Simulation summary

| Compound | Space group | Theory | Field gradient Vzz (O) [×10²¹ V/m²] | Field gradient's asymmetry (O) | Quadrupole coupling size (O) [MHz] | Highest NQR line (O) [MHz] |
|---|---|---|---|---|---|---|
| trigonal RuMgBiO₆ | No. 163 | r²SCAN | -8.87 | 0.56 | 5.49 | 1.56 |